First-principles data

1. atomic N on the Si-terminated hexagonal MoSi2(10-11) surface, least strongly bound atom of the N adlayer (9.8 nm⁻², 7 per cell), lowest-energy site, other adatoms remaining on the surface: rev-vdW-DF2 (remark: the layer reconstructs the surface, and other reconstructions may be lower) maximum host-atom displacement induced by all N atoms in the cell 1.76 angstrom, total strain energy of the substrate in the simulation cell, arising from all its N atoms 4.98 eV
2. amorphous MgSiO3, one N2 molecule, at one cell's bottleneck, in a ring of 3 Mg, 3 Si and 6 O atoms, centred 1.32 Å from the nearest atom of the undisturbed glass, closest contact N to Mg 2.33 Å, at the transition state: r2SCAN+rVV10 (remark: a learned potential made the glass; bonds of the glass change; a lower path may be missing; the top is approximate, as no saddle converged) Bader charge q$_{mol}$ of the molecule -0.10 e, bond length of the molecule 1.116 angstrom, Δr$_{max}$ of the host atoms 1.24 angstrom, glass strain energy 2.37 eV
3. GaAs in F-43m, interstitial Be at the Ga core of the 90° Shockley partial, Burgers vector 1/6⟨112⟩, line along ⟨110⟩, glide plane (111), core structure: glide set, with the double-period reconstruction, one defect per 16.0 Å of line: HSE06 on r2SCAN geometries (remark: the same calculation in r2SCAN missed its lab check in Si; includes the potential of a charged line, which depends on the cell) binding energy to the dislocation in charge state +2 (positive = attractive) 1.46 eV
4. hexagonal boron nitride, Be–Be complex (Be$_{\mathrm{B}}$–Be$_{\mathrm{B}}$), at the measured lattice, charge 0, spin 1, about C1 symmetry, nucleus: N with 2 B at 1.46 to 1.47 Å and 1 Be at 1.65 Å, 2.71 Å from the atom with the most spin: r2SCAN on HSE06 geometries ¹⁴N nuclear quadrupole coupling constant 3.86 MHz, net unpaired spin inside the atomic Voronoi polyhedron 0.511 electrons
5. polar orthorhombic (Pca21) ZrO$_2$ with Ga on 12.5% of the cation sites and compensating vacancies on 3.12% of the O sites, Zr$_{28}$Ga$_4$O$_{62}$ SQS supercell, one configuration, matched to the polar phase's (001) plane at 0% biaxial strain, own lowest-energy orientation: HSE06 on r2SCAN+rVV10 geometries (remark: not checked against measurements; the polar phase is strongly distorted; the best-oriented polar phase is strongly distorted) ΔE vs. polar Pca21 film 0.0 meV per formula unit
6. a shorted capacitor of monoclinic (P21/c) ZrO2 (001) between Ni(001) electrodes, 8 cation planes thick, clamped to the polar phase's lattice, twofold axis a along the polar phase's long axis, fcc Ni strained to fit the film, abrupt single-domain model: PBEsol with a finer k-mesh on r2SCAN+rVV10 geometries (remark: not checked against measurements) relative energy E$_{rel}$ (reference: same electrode/film/electrode stack with a polar film) -68 meV per formula unit
7. Ir(111) surface with a 1/4 ML (2×2) oxygen overlayer in fcc hollow sites, Cl atom (bonded to 2 Ir of the surface) of reacted SiMe2Cl2 (split into C2H6ClSi (on Ir and O) and Cl (on Ir)), θ = 0.98 nm⁻²: r2SCAN ΔSCF on r2SCAN+rVV10 geometries (remark: not checked against measurements; other products may be lower) core-level Cl 2p3/2 binding-energy shift (relative to Cl bonded to Si in gaseous SiMe2Cl2, after adding the adsorbate-free surface's work function) -1.97 eV, initial-state part of the Cl 2p3/2 shift (relative to Cl bonded to Si in gaseous SiMe2Cl2, after adding the adsorbate-free surface's work function) 1.59 eV, final-state (screening) part of the Cl 2p3/2 shift (relative to Cl bonded to Si in gaseous SiMe2Cl2, after adding the adsorbate-free surface's work function) -3.56 eV
8. bare m-HfO$_2$(-111), reaction TiCl3* → TiCl2* + Cl* (further dissociation; following TiCl4 → TiCl3* + Cl*; the grafted Ti is bonded to two O of the surface), 1.31 nm² surface cell: RPBE//r2SCAN+rVV10 (remark: not checked against measurements) activation energy E$_a$ 0.04 eV, activation energy for the back reaction 0.07 eV